HSE06 predicts that a Ge-for-P substitution in cubic InP (F-43m) has a r_min(Ge–In), charge state q = 0 of 2.56 angstrom, a Ge dopant offset from the lattice site at q = 0 of 0.04 angstrom, a r_min(Ge–In), charge state q = -1 of 2.55 angstrom and a Ge dopant offset from the lattice site at q = -1 of 0.02 angstrom.